First-principles data

| formula | symmetry | case | method | remark | result |
|---|---|---|---|---|---|
| the aqueous cleavage of the Si-O bond of Si(CH3)(OH)2-OSi(OH)3 (a cluster model of a low-k organosilicate) by two HF | - | 3 further explicit waters, etchant at 1 mol/L, its parts already together, associative path | ωB97M-V/C-PCM//B3LYP-D4 | this method missed its lab check | G(reactant complex) − G(separated reactants) at 25 °C 24.1 kJ mol⁻¹; ΔG_TS1 relative to the sum of the isolated reactants (Si–F bond making, T = 25 °C) 72.1 kJ mol⁻¹; free energy of the adduct intermediate relative to the isolated reactants at 25 °C 66.7 kJ mol⁻¹; Gibbs free energy of the product complex relative to the separated reactants at 25 °C 10.3 kJ mol⁻¹ |
| anatase TiO2(001) hydroxylated to 4.7 terminal OH groups/nm² | - | Si atom (in C4H12NSi; bonded to 2 H and N, and to O of the surface) of the adsorbed product of the step O-H* + SiH2(NEt2)2 → O-SiH2(NEt2)* + HNEt2, coverage 0.78 per nm² | r2SCAN ΔSCF on r2SCAN+rVV10 geometries | not checked against measurements; the real surface's full reconstruction is left out; the product may have lower forms | ΔBE Si 2p3/2 vs. isolated SiH2(NEt2)2 molecule (Si bonded to 2 H and 2 N) 0.19 eV; initial-state part of the Si 2p3/2 shift (relative to Si bonded to 2 H and 2 N in gaseous SiH2(NEt2)2) 1.09 eV; final-state (screening) part of the Si 2p3/2 shift (relative to Si bonded to 2 H and 2 N in gaseous SiH2(NEt2)2) -0.90 eV |
| reaction Ti(N(CH3)2)3Cp(g) + SiH4(g) → TiSi(s) + 3 CH3NCH2(g) + 5/2 C2H4(g) + H2(g) | - | - | optB88-vdW//rev-vdW-DF2 | this method missed its lab check, putting depositions too far uphill | reaction energy without zero-point or thermal corrections 4.30 eV; Gibbs free energy change at 200 °C for gaseous reactants and products each at 1 bar 0.69 eV; Gibbs free energy change at 300 °C for gaseous reactants and products each at 1 bar -0.01 eV; Gibbs free energy change at 400 °C for gaseous reactants and products each at 1 bar -0.71 eV |
| initially clean Cu(111) with 1.5 O atoms added per nm² | - | recoil ejection of CuO from the surface, kick along the outward normal to the group CuO as a whole with ligands that it shared with its neighbours, which has 9 Cu-Cu and 2 O-Cu bonds to the surface and whose Cu lies 1.09 Å below the highest atom, 0.66 nm² cell at 0 K, one trajectory after a recoil of 7.744 eV | r2SCAN molecular dynamics | - | pull-back force on CuO at 129.76 fs 1.72 eV/Å; pull-back force on CuO at 176.45 fs 0.39 eV/Å |
| hydroxylated cubic bixbyite Y2O3(111) with 3.1 bridging OH groups per nm² | - | reaction O-H* + TiCl4 → O-TiCl3* + HCl (first ligand exchange), 1.94 nm² cell | ωB97M-V//r2SCAN+rVV10 | not checked against measurements | reactant adsorption energy (negative if bound) -3.29 eV; E(separated products, best site found) − E(separated reactants) -2.14 eV; E_rxn with the gaseous product still adsorbed, relative to the separated reactants -2.46 eV |
| (0001) surface of β-Si3N4 covered with NH2 (6.0 nm⁻²) and NH (6.0 nm⁻²) | - | reaction N-H* + W(NtBu)2(NMe2)2 → N-W(NtBu)(NHtBu)(NMe2)2* (addition across a double bond), 1.50 nm² cell | r2SCAN+rVV10 | - | vacuum-aligned highest occupied eigenvalue of the initial slab -4.24 eV; E_LUMO − E_vac of the slab before reaction -0.54 eV; surface-normal dipole of the simulation cell at the TS minus that of the surface before reaction (positive outwards) 0.15 e Å |
| one additional O atom incorporated in an amorphous Ti38B25N37 matrix | - | in one cell, at the highest saddle of the easiest endless path, with nearby atoms B 1.39, Ti 1.92, Ti 1.99 Å away, without zero-point energy | r2SCAN | not checked against measurements; a cell of the glass isn't fully settled; the settled glass's own saddles weren't calculated, which makes the barrier unsure; for H in metallic glasses such barriers are mostly above the measured ones; a learned potential made the glass | activation energy Qp for permeation from gaseous triplet O2 on a per-atom basis -1.83 eV; Ea for diffusion 2.96 eV |
| P42/nmc Y:HfO2 (12.5% Y on the cation sublattice, 3.12% compensating V_O on the O sublattice, dopants filling adjacent (010) cation planes in sequence, indexed in the polar-phase cell) | - | stress-free, Hf28Y4O62 cell | PBEsol | not checked against measurements; the tetragonal cell is distorted, and is tetragonal only on average | computed electronic band gap (counting any defect levels) 4.23 eV |
| C2H5 on Mo(110) with 4.5 preadsorbed N(CH3)2 per nm² | - | 1.12 nm² cell | r2SCAN+rVV10//rev-vdW-DF2 | the same calculation in rev-vdW-DF2 missed its lab check on clean surfaces; the layer rearranges into a higher form than its reference, and a lower one may exist | formation energy with CH4(g) and H2(g) as reference states 1.08 eV; ΔE_ads relative to the clean surface (positive = weaker adsorption) 0.70 eV |
| atomic C adsorbed on Ru/Si-terminated CsCl-type RuSi(110) precovered with 6.2 CO per nm² | - | 0.97 nm² cell | rev-vdW-DF2 | this method missed its lab check on clean surfaces | formation energy with CH4(g) and H2(g) as reference states 2.20 eV; ΔE_ads relative to the clean surface (positive = weaker adsorption) 0.02 eV |
| hydroxylated monoclinic HfO2(-111) slab carrying 2.3 bridging and 2.3 terminal OH groups per square nanometer | - | band of the bend of OH bonded to two Hf (mixed with the antisymmetric Mo-O stretch of O bonded to Hf and Mo; the 3rd highest in wavenumber of 4 such; one mode per cell) at the reacting site before the step O-H* + O-MoO2Cl* → (O)2MoO2* + HCl (earlier: MoO2Cl2 binds at O-H and loses Cl as HCl), 1.3 nm² cell | PBEsol | not checked against measurements; other bonds also changed, which the equation doesn't show | IIR per cell (E ⊥ surface) 20 km/mol |
| hexagonal cobalt metal (Co) | P6_3/mmc | substitutional Nb on the Co site at a prismatic ⟨a⟩ edge dislocation, Burgers vector 1/3⟨11-20⟩, line along [0001], glide plane (1-100), one defect per 8.2 Å of line | RPBE | - | dNN(Nb) at the dislocation core 2.52 Å; Loewdin partial charge of the niobium atom at the dislocation core -0.08 e; Hirshfeld-projected atomic moment of niobium at the dislocation core 0.66 Bohr magnetons; distance of the lowest-energy site from the dislocation core centre 1.4 Å; ΔV/V (Voronoi) of its most favorable site in the clean core 18.3 % |
| Ga2O3 in the amorphous state | - | O atom (bonded to 3 Ga; 3.16 Å from the defect) at an O vacancy (charge +2; the missing O was bonded to 3 Ga; nearest metals Ga at 1.6 Å, Ga at 2.0 Å, Ga at 2.1 Å, Ga at 3.6 Å and Ga at 3.6 Å) | r2SCAN | such values missed their lab check; a learned potential made the glass; includes a lasting rearrangement of the glass; the sign means little, as η is near 1 | ¹⁷O quadrupole coupling C_Q (eQV_zz/h) 4.95 MHz; electric-field-gradient (EFG) asymmetry η 0.94 |
| amorphous In-Ga-Zn oxide (In:Ga:Zn = 10:1:1) | - | O atom (bonded to 3 In and 1 Ga; 3.95 Å from the defect) at interstitial H (charge +1; as a hydroxyl; nearest metals Zn at 2.5 Å, In at 2.8 Å, In at 2.9 Å, In at 3.0 Å and In at 3.0 Å) | LAK on r2SCAN geometries | such values missed their lab check; a learned potential made the glass; the structure isn't a minimum in HSE06; includes a lasting rearrangement of the glass | ¹⁷O quadrupole coupling C_Q (eQV_zz/h) -2.33 MHz |
| amorphous LaAlO3 | - | reaction Al-O + HCl → Al-Cl + H-O of one molecule with one Al-O bond, at one 1.74 Å bond picked for a low transition state, with the attacked Al bonded to 4 O, and the leaving O to 2 Al and 1 La at angles of 114° and 139° to the bond | PBE0-D3(BJ) on r2SCAN+rVV10 geometries | a learned potential made the glass | computed supercell bandgap at the Γ point prior to insertion of the molecule 6.04 eV |
| amorphous Ga-Zn oxide (Ga:Zn = 1:2) | - | Zn atom (with a share of the trapped electrons; neighbours O at 2.01 and 2.05 Å; nearest metal Zn at 2.43 Å; 2.66 Å from the defect) at interstitial H (charge -1; as a hydroxyl; nearest metals Ga at 2.5 Å, Zn at 2.6 Å, Ga at 2.7 Å, Zn at 2.7 Å and Zn at 2.7 Å) | r2SCAN ΔSCF | not checked against measurements; a learned potential made the glass; metals trap two of the electrons, and in HSE06 such forms are almost never as stable as charge +1; without the cell's charged background, about 0.2 eV higher per unit of positive charge | ΔEB(Zn 2p) with respect to the pristine-film Zn average -0.20 eV |